Calculated properties

RPBE//r²SCAN+rVV10 run on clean (0001) facet of Ru, trimethoxy(propyl)silane adsorbed, 1.01 nm² periodic slab model (remark: not checked against measurements) finished: molecular adsorption energy, E(surface + molecule) − E(surface) − E(molecule) = 0.61 eV
ωB97M-V//r²SCAN+rVV10 run on amorphous HfO2 surface with an OH density of 6.7 nm⁻², trichloro(cyclopentadienyl)hafnium adsorbed on a full inhibitor layer of bis(dimethylamino)dimethylsilane (bound by SiMe2(NMe2)2 + H* → SiC4H12N* + C2H7N; 1.7 per nm²), 1.19 nm² periodic slab model (remark: not checked against measurements; one patch of a glass that a learned potential made) finished: molecular adsorption energy, E(surface + molecule) − E(surface) − E(molecule) = -0.65 eV
optB88-vdW//r²SCAN+rVV10 run on amorphous SiO2 with 4.1 OH per nm², MoCl5 adsorbed on a full inhibitor layer of (dimethylamino)trimethylsilane (bound by SiMe3(NMe2) + H* → SiC3H9* + C2H7N; 2.8 per nm²), 1.45 nm² cell (remark: not checked against measurements; one patch of a glass that a learned potential made; the slab has a lower form) finished: molecular adsorption energy, E(surface + molecule) − E(surface) − E(molecule) = -0.76 eV
r²SCAN+rVV10 run on bare TiN(100), (2,4-dimethylpentadienyl)(ethylcyclopentadienyl)ruthenium adsorbed on a full inhibitor layer of butylphosphonic acid (bound by BuPO3H2 → PC4H10O3* + ½ H2; 5.6 per nm²), 1.78 nm² cell (remark: not checked against measurements; its electronic state is in doubt) finished: molecular adsorption energy, E(surface + molecule) − E(surface) − E(molecule) = -0.47 eV